DFT results

compound	symmetry	system	method	remark	result
Ca₂TiO₄	Pnma, no. 62	Ca_Ti	DFT-HSE06	-	transition level (+1/-1) above Ev 1.68 eV; transition level (+1/-1) below Ec 4.15 eV; double acceptor level (-1/-2) above Ev 2.34 eV; double acceptor level (-1/-2) below Ec 3.49 eV
monoclinic ZrO2	P21/c	Ga on Zr's site next to interstitial F	DFT-HSE06	F_i can rearrange into a lower defect	binding energy (Fermi level in the middle of the gap, positive means attraction) 0.18 eV; binding energy (Fermi level at the conduction band minimum, positive means attraction) 0.18 eV
CrAsSe₄	C2/m, no. 12	-	r2SCAN+rVV10	-	area-normalized exfoliation energy 19.6 meV Å⁻²; energy cost per atom of exfoliating a layer 74 meV atom⁻¹; exfoliation energy E_exf referenced to a more stable stacking sequence 19.9 meV Å⁻²; Fermi-level DOS of the isolated layer 0.26 per eV per atom; monolayer work function 5.84 eV
akimotoite (MgSiO3)	R-3	(10-11) surface, ending in O over Si, from the bulk band edges	DFT-r2SCAN	-	conduction band minimum below the vacuum level 1.9 eV
In7AlAs8	F-43m	self-trapped hole	r2SCAN+rVV10	no self-trapped carrier was found	polaron self-trapping energy 0.00 eV
Ti2Mo2Ru	I4/mmm	(101) surface, ending in half a plane of Ru over Mo	DFT-r2SCAN	-	azimuthally averaged tensile surface stress 1.6 N/m
ZrS2	R-3m	Co on Zr's site	r2SCAN+rVV10 with HSE06 band edges	-	photoluminescence linewidth at 300 K for recombination of a conduction-band electron with the defect in charge state 0 0.30 eV
β-calcium orthosilicate	P2₁/c, no. 14	Oᵢ	DD-RSH-CAM	further charges may be stable	transition level (0/-2) above Ev 4.48 eV; transition level (0/-2) below Ec 4.07 eV
ordered Hf₀.₅Zr₀.₅O₂	Pc, no. 7	La_Hf–W_Hf complex, chemically ordered alloy	DFT-r2SCAN	some electrons of La_Hf–W_Hf(-5) may be the host's own; La_Hf–W_Hf(-5) may not be converged; some electrons of W_Hf(-4) may be the host's own	binding energy (La_Hf′ + W_Hf′′′′ -> (La_Hf–W_Hf)′′′′′, positive means attraction) 0.14 eV
NaBS₂ (sodium metathioborate)	R3̄c, no. 167	S_B, at the chemical potential limit most favorable to the defect	r2SCAN with HSE06 band edges	-	ΔEf(q = +1) with the Fermi energy at the VBM 0.48 eV; ΔEf(q = 0) with the Fermi energy at the VBM 1.37 eV; ΔEf(q = -1) with the Fermi energy at the VBM 2.95 eV
zeta-diniobium pentoxide	-	V_Nb	DFT-HSE06	further charges may be stable	transition level (-1/-5) above Ev 2.36 eV; transition level (-1/-5) below Ec 1.74 eV
MgGeTeO₆	P3̄1c, no. 163	Co_Mg	r2SCAN with HSE06 band edges	-	double donor level (+2/+1) above Ev 0.58 eV; double donor level (+2/+1) below Ec 4.14 eV; donor level (+1/0) above Ev 1.67 eV; donor level (+1/0) below Ec 3.06 eV
HfO₂ (hafnium(IV) oxide)	Pca2₁, no. 29	Zr_Hf–V_Hf complex	DFT-r2SCAN	the host may rearrange around Zr_Hf–v_Hf(-1); Zr_Hf–v_Hf can rearrange into a lower defect	double acceptor level (-1/-2) above Ev 1.05 eV
BaAgAs	P63/mmc	interstitial As, in the growth that favours it most	r2SCAN+rVV10 with HSE06 band edges	further charges may be stable	ΔEf(q = 0) with the Fermi energy at the VBM 1.63 eV; ΔEf(q = -1) with the Fermi energy at the VBM 1.63 eV; ΔEf(q = -2) with the Fermi energy at the VBM 2.61 eV; ΔEf(q = -3) with the Fermi energy at the VBM 3.68 eV
Mo(Se₀.₃₇₅S₀.₆₂₅)₂	P6₃/mmc, no. 194	randomly mixed alloy	r2SCAN+rVV10	-	formation energy per atom -0.9 eV per atom
β-niobium monohydride(001) slab	-	terminated by H over Nb	DFT-r2SCAN	-	workfunction 4.2 eV